Simulation summary

Crystal; Theory; Remark; Result
GeO2-TiO2 glass (44 mol% TiO2, balance GeO2); r²SCAN+rVV10; a learned potential made the glass; "⟨Z*⟩ of Ge 3.74 e; ⟨Z*⟩ of O -2.05 e; ⟨Z*⟩ of Ti 4.59 e"
ZrO2-TeO2 glass (42 mol% ZrO2, balance TeO2); r²SCAN+rVV10; a learned potential made the glass; "⟨Z*⟩ of O -2.28 e; ⟨Z*⟩ of Te 4.03 e; ⟨Z*⟩ of Zr 5.26 e"
ZnO-WO3-Ga2O3 glass (molar ratio 74.2:18.3:7.5); r²SCAN+rVV10; a learned potential made the glass; "⟨Z*⟩ of Ga 2.91 e; ⟨Z*⟩ of O -1.97 e; ⟨Z*⟩ of W 5.09 e; ⟨Z*⟩ of Zn 2.19 e"
ZrO2-Bi2O3-Nb2O5 glass (molar ratio 66.7:26.7:6.7); r²SCAN+rVV10; a learned potential made the glass; "⟨Z*⟩ of Bi 4.23 e; ⟨Z*⟩ of Nb 5.77 e; ⟨Z*⟩ of O -2.64 e; ⟨Z*⟩ of Zr 5.23 e"